PBE0-D3(BJ)//ωB97X-D3(BJ) predicts that the gas-phase ligand exchange PtCl2(CO)2 + Al(N(CH3)2)3 → Pt(N(CH3)2)Cl(CO)2 + Al(N(CH3)2)2Cl (remark: not checked against measurements) has an enthalpy change from reactants to products at 298 K of -0.4 kJ mol⁻¹.
ωB97M-V//ωB97X-D3(BJ) gives the protolytic elimination of HCl from Ti(CH3)Cl3 + CH3OH to form Ti(CH3O)(CH3)Cl2 in the gas phase (remark: this method missed its lab check on transition metals' reaction enthalpies) an enthalpy change from reactants to products at 298 K of -10.1 kJ mol⁻¹, a Gibbs free energy change for the reaction at 100 °C and 1 bar of -8.9 kJ mol⁻¹, a Gibbs free energy change for the reaction at 200 °C and 1 bar of -7.8 kJ mol⁻¹, a Gibbs free energy change for the reaction at 300 °C and 1 bar of -6.5 kJ mol⁻¹ and a Gibbs free energy change for the reaction at 400 °C and 1 bar of -5.3 kJ mol⁻¹.
ωB97M-V//ωB97X-D3(BJ) gives the homogeneous gas reaction in which Hf(CH3)3F and Al(CH3)3 swap ligands to yield Hf(CH3)4 and Al(CH3)2F (remark: not checked against measurements) an enthalpy change from reactants to products at 298 K of 40.2 kJ mol⁻¹, a Gibbs free energy change for the reaction at 100 °C and 1 bar of 41.8 kJ mol⁻¹, a Gibbs free energy change for the reaction at 200 °C and 1 bar of 41.9 kJ mol⁻¹, a Gibbs free energy change for the reaction at 300 °C and 1 bar of 42.1 kJ mol⁻¹ and a Gibbs free energy change for the reaction at 400 °C and 1 bar of 42.1 kJ mol⁻¹.
ωB97M-V//ωB97X-D3(BJ) gives the gas-phase oxygen transfer Pt(acac)2 + N2O → PtO(acac)2 + N2 (acac: acetylacetonate) (remark: this method missed its lab check on transition metals' reaction enthalpies) an enthalpy change from reactants to products at 298 K of 75.8 kJ mol⁻¹, a Gibbs free energy change for the reaction at 100 °C and 1 bar of 73.3 kJ mol⁻¹, a Gibbs free energy change for the reaction at 200 °C and 1 bar of 72.7 kJ mol⁻¹, a Gibbs free energy change for the reaction at 300 °C and 1 bar of 72.0 kJ mol⁻¹ and a Gibbs free energy change for the reaction at 400 °C and 1 bar of 71.3 kJ mol⁻¹.
CCSD(T)//ωB97X-D3(BJ) gives the homogeneous gas reaction in which Sn(CH3)4 and AlCl3 swap ligands to yield Sn(CH3)3Cl and Al(CH3)Cl2 (remark: not checked against measurements) an enthalpy change from reactants to products at 298 K of 15.8 kJ mol⁻¹.
r2SCAN-D4//ωB97X-D3(BJ) predicts that the protolytic elimination of HCl from NbHCl4 + H2 to form NbH2Cl3 in the gas phase (remark: the same calculation in ωB97M-V missed its lab check on transition metals' reaction enthalpies) has an enthalpy change from reactants to products at 298 K of 136.0 kJ mol⁻¹.
CCSD(T)//PBE0-D3(BJ) predicts that the gas-phase reaction NiCl2 + SiH4 → NiHCl + SiH3Cl (remark: not checked against measurements; the program warned about an electronic state; a large T1 diagnostic) has a reaction enthalpy change, ΔH_rxn (298 K) of 65.6 kJ mol⁻¹.
PW6B95-D3(BJ)//ωB97X-D3(BJ) predicts that the gas-phase ligand exchange Nb((CH3)3CN)(N(CH3)2)3 + BCl3 → Nb((CH3)3CN)(N(CH3)2)2Cl + BCl2N(CH3)2 (remark: not checked against measurements) has an enthalpy change from reactants to products at 298 K of -167.4 kJ mol⁻¹.
ωB97M-V//ωB97X-D3(BJ) predicts that Ta(N(CH3)2)5 + HI → Ta(N(CH3)2)4I + HN(CH3)2 (gas phase) (remark: this method missed its lab check on transition metals' reaction enthalpies) has an enthalpy change from reactants to products at 298 K of -88.9 kJ mol⁻¹, a Gibbs free energy change for the reaction at 100 °C and 1 bar of -107.5 kJ mol⁻¹, a Gibbs free energy change for the reaction at 200 °C and 1 bar of -111.4 kJ mol⁻¹, a Gibbs free energy change for the reaction at 300 °C and 1 bar of -114.9 kJ mol⁻¹ and a Gibbs free energy change for the reaction at 400 °C and 1 bar of -118.0 kJ mol⁻¹.
CCSD(T)//ωB97X-D3(BJ) gives the gas-phase silylation reaction ZrF4 + SiH2Cl2 → Zr(SiHCl2)F3 + HF (remark: not checked against measurements; an atom bridges the metal and another atom in the product) an enthalpy change from reactants to products at 298 K of 216.8 kJ mol⁻¹.
r2SCAN-D4//ωB97X-D3(BJ) gives vapor-phase SiCl2 insertion into a bond of VOCl3 producing VO(SiCl3)Cl2 (remark: the same calculation in ωB97M-V missed its lab check on transition metals' reaction enthalpies; a species has a lower, rearranged form) an enthalpy change from reactants to products at 298 K of -120.9 kJ mol⁻¹.
ωB97M-V//ωB97X-D3(BJ) predicts that the homogeneous gas reaction in which Ni(PF3)3 oxidatively adds CH3CH2I to afford Ni(C2H5)I(PF3)3 (remark: this method missed its lab check on transition metals' reaction enthalpies; the path may end in a higher isomer of the product) has an enthalpy change from reactants to products at 298 K of -48.4 kJ mol⁻¹, a Gibbs free energy change for the reaction at 100 °C and 1 bar of 25.7 kJ mol⁻¹, a Gibbs free energy change for the reaction at 200 °C and 1 bar of 45.8 kJ mol⁻¹, a Gibbs free energy change for the reaction at 300 °C and 1 bar of 65.6 kJ mol⁻¹ and a Gibbs free energy change for the reaction at 400 °C and 1 bar of 85.3 kJ mol⁻¹.
PW6B95-D3(BJ)//ωB97X-D3(BJ) gives the vapor-phase abstraction reaction of Sn(CH3)4 with bromine atoms producing Sn(CH2)(CH3)3 and HBr an enthalpy change from reactants to products at 298 K of 65.7 kJ mol⁻¹.
PW6B95-D3(BJ)//ωB97X-D3(BJ) gives the homogeneous gas reaction in which SnHCl3 and BH3 swap ligands to yield SnH2Cl2 and BH2Cl (remark: not checked against measurements) an enthalpy change from reactants to products at 298 K of -22.8 kJ mol⁻¹.
r2SCAN-D4//ωB97X-D3(BJ) gives the gas-phase metathesis reaction Mo(N(CH3)2)4 + AlH3 ⟶ MoH(N(CH3)2)3 + AlH2(N(CH3)2) (remark: not checked against measurements) an enthalpy change from reactants to products at 298 K of -29.6 kJ mol⁻¹.
PW6B95-D3(BJ)//ωB97X-D3(BJ) gives the gas-phase ligand exchange Rh(Me-amd)(CO)2 + Al(CH3)3 → Rh(CH3)(CO)2 + Al(Me-amd)(CH3)2 (Me-amd: N,N'-dimethylacetamidinate) (remark: not checked against measurements) an enthalpy change from reactants to products at 298 K of -11.5 kJ mol⁻¹.
PBE0-D3(BJ)//ωB97X-D3(BJ) gives the gas-phase oxidative addition Cu(acac) + Si2H6 → Cu(SiH3)2(acac) (acac: acetylacetonate) (remark: the same calculation in ωB97M-V missed its lab check on transition metals' reaction enthalpies; the bond is only partly broken in the product) an enthalpy change from reactants to products at 298 K of -89.8 kJ mol⁻¹.
CCSD(T)//ωB97X-D3(BJ) predicts that the homogeneous gas-phase step Cu(Me-amd) + Cl ⟶ Cu(CH3NC(CH3)NCH2) + HCl, with Me-amd = N,N'-dimethylacetamidinate (Me-amd: N,N'-dimethylacetamidinate) (remark: the same calculation in ωB97M-V missed its lab check on transition metals' reaction enthalpies) has an enthalpy change from reactants to products at 298 K of -95.0 kJ mol⁻¹.
PW6B95-D3(BJ)//ωB97X-D3(BJ) gives the gas-phase ligand exchange NiCp(NO) + AlH3 → NiH(NO) + AlH2Cp (remark: not checked against measurements; spin-contaminated) an enthalpy change from reactants to products at 298 K of 120.9 kJ mol⁻¹.
PW6B95-D3(BJ)//ωB97X-D3(BJ) predicts that the gas-phase silylation reaction VOCl3 + SiHCl3 → VO(SiCl3)Cl2 + HCl (remark: not checked against measurements; a species has a lower, rearranged form) has an enthalpy change from reactants to products at 298 K of 101.6 kJ mol⁻¹.
CCSD(T)//ωB97X-D3(BJ) predicts that the homogeneous gas reaction in which CuI and BCl3 swap ligands to yield CuCl and BCl2I (remark: not checked against measurements) has an enthalpy change from reactants to products at 298 K of 65.9 kJ mol⁻¹.
r2SCAN-D4//ωB97X-D3(BJ) predicts that the homogeneous gas reaction in which RhCl3 oxidatively adds Si2H6 to afford Rh(SiH3)2Cl3 (remark: the same calculation in ωB97M-V missed its lab check on transition metals' reaction enthalpies; a ground state's spin is unsure; a species has a lower, rearranged form; an atom bridges the metal and another atom in the product; a species is a high-lying triplet, not what would really form) has an enthalpy change from reactants to products at 298 K of -131.2 kJ mol⁻¹.
PW6B95-D3(BJ)//ωB97X-D3(BJ) gives the gas-phase abstraction Pt(CH3)3Cp + CH3 → Pt(CH2)(CH3)2Cp + CH4 (remark: the same calculation in ωB97M-V missed its lab check on transition metals' reaction enthalpies) an enthalpy change from reactants to products at 298 K of -25.3 kJ mol⁻¹.
CCSD(T)//ωB97X-D3(BJ) gives the gas-phase ligand exchange SiHCl(CH3)2 + Al(CH3)3 → SiH(CH3)3 + Al(CH3)2Cl (remark: not checked against measurements) an enthalpy change from reactants to products at 298 K of -68.4 kJ mol⁻¹.
ωB97M-V//ωB97X-D3(BJ) gives the gas-phase addition VOCl3 + CH3OH → V(CH3O)(OH)Cl3 (remark: not checked against measurements) an enthalpy change from reactants to products at 298 K of 45.8 kJ mol⁻¹, a Gibbs free energy change for the reaction at 100 °C and 1 bar of 106.5 kJ mol⁻¹, a Gibbs free energy change for the reaction at 200 °C and 1 bar of 123.1 kJ mol⁻¹, a Gibbs free energy change for the reaction at 300 °C and 1 bar of 139.4 kJ mol⁻¹ and a Gibbs free energy change for the reaction at 400 °C and 1 bar of 155.6 kJ mol⁻¹.
r2SCAN-D4//ωB97X-D3(BJ) predicts that the gas-phase abstraction MoO2F2 + SiCl3 → MoO2F + SiCl3F (remark: the same calculation in ωB97M-V missed its lab check on transition metals' reaction enthalpies) has an enthalpy change from reactants to products at 298 K of -62.4 kJ mol⁻¹.
r2SCAN-D4//ωB97X-D3(BJ) gives the gas-phase oxygen atom transfer reaction IrCl(CO)3 + N2O → IrOCl(CO)3 + N2 (remark: the same calculation in ωB97M-V missed its lab check on transition metals' reaction enthalpies; a species has a lower, rearranged form) an enthalpy change from reactants to products at 298 K of 9.9 kJ mol⁻¹.
CCSD(T)//ωB97X-D3(BJ) gives the protolytic elimination of C2H6 from Ga(C2H5)2(NH2) + NH3 to form Ga(C2H5)(NH2)2 in the gas phase an enthalpy change from reactants to products at 298 K of -53.9 kJ mol⁻¹.
r2SCAN-D4//ωB97X-D3(BJ) predicts that the gas-phase reaction Rh[MeC(NMe)2](CO)2 + Br → Rh(CH3NC(CH3)NCH2)(CO)2 + HBr (Me-amd: N,N'-dimethylacetamidinate) (remark: the same calculation in ωB97M-V missed its lab check on transition metals' reaction enthalpies) has an enthalpy change from reactants to products at 298 K of -26.0 kJ mol⁻¹.